According to r2SCAN+U, SnMo5O8 [P21/c] has a heat of formation of -1.57 eV/atom. According to r2SCAN+rVV10, MgCd2Se3 [Cc] has a bulk modulus B of 53 GPa. At the r2SCAN meta-GGA level, Ca2In2O5 [Pnma] shows a modulus of rigidity of 46 GPa and a modulus of elasticity in tension of 122 GPa. At the r2SCAN meta-GGA level, HfMoAl(131) surface [Cmcm] shows a surface energy σ of 2.32 J/m². At the r2SCAN meta-GGA level, Sc4Te3S2 [C2/m] shows a volumetric mass density of 4.58 g cm⁻³, an energy above the lowest-energy combination of other phases of 84 meV per atom, a cohesive energy Ec of 4.88 eV/atom and a density of states at the Fermi energy of 0.48 per eV per atom. According to r2SCAN+rVV10, BaTaO2N (BTON) [P4/mmm] has a modulus of rigidity of 140 GPa and a modulus of elasticity in tension of 344 GPa. According to r2SCAN meta-GGA, CdAl4Sb4Te [Cm] (non-spin-polarized) has a heat of formation of -0.28 eV/atom. At the r2SCANh level, Zn15BeO16 [Cm] shows an atomic volume of 11.4 Å³ per atom. According to DFT (PBEsol), the (104) surface of ThCu2Ge2 [I4/mmm] has a surface energy σ of 1.24 J/m². At the r2SCAN+rVV10 level, Ca4SnS5 [I4/mmm] shows a heat of formation of -2.07 eV/atom. According to r2SCAN+rVV10, against HSE06's band edges, Ni(In) in Ba4In2Te2Se5 [P4/mbm] has a position of the defect's donor level below E_CBM of 2.46 eV, an acceptor CTL w.r.t. VBM of 0.87 eV and a depth of the defect's deepest level from the nearer band edge of 0.87 eV. According to r2SCAN meta-GGA, Rh3Pb7 [Im-3m] has a volumetric mass density of 12.29 g cm⁻³, an energy above the lowest-energy combination of other phases of 6 meV per atom, a cohesive energy Ec of 3.70 eV/atom and a density of states at the Fermi energy of 0.69 per eV per atom. At the r2SCAN meta-GGA level, TmCo2Si2 [I4/mmm] shows an atomic volume of 14.1 Å³ per atom. At the r2SCAN+rVV10 level, CdSnSbP [I212121] shows a bulk modulus B of 53 GPa. At the r2SCAN+rVV10 level, RbBiCdTe3 [Cmcm] shows a magnetic moment of 0.00 Bohr magnetons per atom. According to the study of doping limits (r2SCAN, against HSE06's band edges), CuCdGaS3 [P-4] has an E_pin(p-type) − E_VBM of 0.33 eV, an n-type doping limit below the CBM of 0.35 eV and a larger of the doping-limit offsets EC − E_lim(n) and E_lim(p) − EV of 0.35 eV.